Calculated properties

glassy indium tin gallium oxide (In0.41Sn0.36Ga0.23O1.68) by r2SCAN+rVV10 (remark: a learned potential made the glass; this method failed its lab check; its conductivities tend to be low) -> harmonic (Allen-Feldman) thermal conductivity at 100 K 0.428 W/m·K, harmonic (Allen-Feldman) thermal conductivity at 150 K 0.569 W/m·K, harmonic (Allen-Feldman) thermal conductivity at 200 K 0.667 W/m·K, harmonic (Allen-Feldman) thermal conductivity at 250 K 0.736 W/m·K, harmonic (Allen-Feldman) thermal conductivity at 400 K 0.842 W/m·K, harmonic (Allen-Feldman) thermal conductivity at 500 K 0.874 W/m·K
amorphous Si46N40H14 at 2.864 g/cm³ by r2SCAN+rVV10 (remark: a learned potential made the glass; this method failed its lab check; its conductivities tend to be low) -> harmonic (Allen-Feldman) thermal conductivity at 100 K 0.458 W/m·K, harmonic (Allen-Feldman) thermal conductivity at 150 K 0.711 W/m·K, harmonic (Allen-Feldman) thermal conductivity at 200 K 0.896 W/m·K, harmonic (Allen-Feldman) thermal conductivity at 250 K 1.03 W/m·K, harmonic (Allen-Feldman) thermal conductivity at 400 K 1.26 W/m·K, harmonic (Allen-Feldman) thermal conductivity at 500 K 1.34 W/m·K
glassy As–Se (11 at.% As and 89 at.% Se) by r2SCAN+rVV10 (remark: a learned potential made the glass; this method failed its lab check; its conductivities tend to be low) -> harmonic (Allen-Feldman) thermal conductivity at 600 K 0.139 W/m·K
amorphous Ti71Nb29 oxide by r2SCAN+rVV10 (remark: a learned potential made the glass; this method failed its lab check; its conductivities tend to be low) -> harmonic (Allen-Feldman) thermal conductivity at 600 K 1.24 W/m·K
amorphous Al46Zr30Si15Hf9 oxide by r2SCAN+rVV10 (remark: a learned potential made the glass; this method failed its lab check; its conductivities tend to be low) -> harmonic (Allen-Feldman) thermal conductivity at 600 K 1.20 W/m·K
amorphous Ta88Zr12 oxide by r2SCAN+rVV10 (remark: a learned potential made the glass; this method failed its lab check; its conductivities tend to be low) -> harmonic (Allen-Feldman) thermal conductivity at 600 K 0.824 W/m·K
glassy SiB (atomic ratio Si:B = 61:39, density 2.450 g/cm³) by r2SCAN+rVV10 (remark: a learned potential made the glass; this method failed its lab check; its conductivities tend to be low) -> harmonic (Allen-Feldman) thermal conductivity at 600 K 0.827 W/m·K
glassy Ge–P–Te–S (5 at.% Ge, 15 at.% P, 45 at.% Te and 35 at.% S) by r2SCAN+rVV10 (remark: a learned potential made the glass; the alloy has partly unmixed; this method failed its lab check; its conductivities tend to be low) -> harmonic (Allen-Feldman) thermal conductivity at 100 K 0.120 W/m·K, harmonic (Allen-Feldman) thermal conductivity at 150 K 0.126 W/m·K, harmonic (Allen-Feldman) thermal conductivity at 200 K 0.129 W/m·K, harmonic (Allen-Feldman) thermal conductivity at 250 K 0.130 W/m·K, harmonic (Allen-Feldman) thermal conductivity at 400 K 0.132 W/m·K, harmonic (Allen-Feldman) thermal conductivity at 500 K 0.132 W/m·K
glassy Al-Zr-La-O-N (cation ratio Al:Zr:La = 48:31:21, N/(N+O) = 0.13) by r2SCAN+rVV10 (remark: a learned potential made the glass; this method failed its lab check; its conductivities tend to be low) -> harmonic (Allen-Feldman) thermal conductivity at 100 K 0.415 W/m·K, harmonic (Allen-Feldman) thermal conductivity at 150 K 0.600 W/m·K, harmonic (Allen-Feldman) thermal conductivity at 200 K 0.738 W/m·K, harmonic (Allen-Feldman) thermal conductivity at 250 K 0.838 W/m·K, harmonic (Allen-Feldman) thermal conductivity at 400 K 1.00 W/m·K, harmonic (Allen-Feldman) thermal conductivity at 500 K 1.05 W/m·K
amorphous Sb43Ge26Te31 by r2SCAN+rVV10 (remark: a learned potential made the glass; this method failed its lab check; its conductivities tend to be low) -> harmonic (Allen-Feldman) thermal conductivity at 600 K 0.167 W/m·K
glassy Sb–Se–S (38 at.% Sb, 57 at.% Se and 5 at.% S) by r2SCAN+rVV10 (remark: a learned potential made the glass; this method failed its lab check; its conductivities tend to be low) -> harmonic (Allen-Feldman) thermal conductivity at 100 K 0.162 W/m·K, harmonic (Allen-Feldman) thermal conductivity at 150 K 0.173 W/m·K, harmonic (Allen-Feldman) thermal conductivity at 200 K 0.177 W/m·K, harmonic (Allen-Feldman) thermal conductivity at 250 K 0.179 W/m·K, harmonic (Allen-Feldman) thermal conductivity at 400 K 0.182 W/m·K, harmonic (Allen-Feldman) thermal conductivity at 500 K 0.182 W/m·K
glassy ZrBiTiOx (Zr:Bi:Ti = 50:28:22) by r2SCAN+rVV10 (remark: a learned potential made the glass; this method failed its lab check; its conductivities tend to be low) -> harmonic (Allen-Feldman) thermal conductivity at 600 K 0.932 W/m·K